First-principles data

[LDA] (11-20) rhombohedral Al₂PAs surface [R-3m], slab thickness = 3.6 Å: ionization potential = 4.78 eV
[HSE06] tetragonal Li₂InGaSe₄ [I-4], neutral indium vacancy (V_In), 40-site supercell: theoretical gap between filled and empty levels = 0.000 eV, net spin moment of the cell = 1 μB, largest spin moment on one atom = 0.130 μB
[GFN1-xTB (tight binding)] NbW3S6Se2 [Imm2], neutral S vacancy (next to 1 Nb and 2 W), 24-atom cell: density of states within about 0.4 eV of the Fermi level = 0.242 states/eV per atom
[TASK] trigonal Zr₃IrRhNiAl₃ [P3], neutral aluminum vacancy (V_Al), 27-site supercell: density of states within about 0.4 eV of the Fermi level = 0.496 states/eV per atom
[SevenNet-0 (machine-learned potential)] tetragonal SrNbNO₂ [I4cm]: volume = 13.7 Å³ per atom
[r2SCAN] In4PAsSb2 [P3m1], (11-20) surface, 6.6 Å film: ionization potential = 5.23 eV
[HSE06] orthorhombic Cs₂CdS₂ [Ibam], zinc incorporated on the cadmium sublattice (Zn_Cd), 1 of 6 replaced: lattice constant a = 7.451 Å, lattice constant b = 13.95 Å, lattice constant c = 6.741 Å, mean distance from the doped site to its 4 nearest neighbours = 2.425 Å, change in volume per atom = -1.286 %
[PBEsol] trigonal RuRh₂Ga₃ [P-3m1]: volume = 13.3 Å³ per atom
[PBEsol+DMFT] tetragonal Co₄Pt₃Pd [P4/mmm]: largest lasting moment of a d shell in the paramagnet = 1.562 μB, largest instantaneous moment of a d shell = 1.881 μB
[r2SCAN] trigonal Pt₃TeSSe₄ [P3m1], bismuth incorporated on the selenium sublattice (Bi_Se) (site 4 of 4), 1 of 16 replaced (remark: doubtful: it includes the strain energy of another functional's geometry): substitution energy = 0.32 eV
[PBEsol] trigonal BaYPt₂P₂ [P-3m1], neutral interstitial phosphorus (Pᵢ), 24 atoms per supercell, pure elements as reference: defect formation energy = 1.55 eV
[HSE06+D3] monoclinic SbGaTe₃ [P2₁/m]: lattice constant a = 6.831 Å, lattice constant b = 4.229 Å, lattice constant c = 11.79 Å, density = 5.673 g/cm³, mean distance to the nearest neighbour = 2.659 Å, β of the conventional cell = 99.32 °
[LDA] rhombohedral MgCdTe₂ [R3m], silver incorporated on the magnesium sublattice (Ag_Mg) (site 1 of 2), 1 of 8 replaced (remark: doubtful): net spin moment of the cell = 0.001 μB, largest spin moment on one atom = 0.000 μB
[SevenNet-0+D3(BJ) (machine-learned potential)] rhombohedral Na₂CaPbCl₆ [R3], sulfur incorporated on the chlorine sublattice (S_Cl) (site 2 of 2), 1 of 18 replaced: substitution energy = 2.59 eV
[r²SCAN+SOC] cubic V₆RhSi [Pm-3]: density of states within about 0.4 eV of the Fermi level = 1.056 states/eV per atom
[HSE06] monoclinic La₄As₃Se [P2/c], neutral selenium vacancy (V_Se), 32 atoms per supercell, pure elements as reference (remark: doubtful: it includes the strain energy of another functional's geometry): defect formation energy = 4.99 eV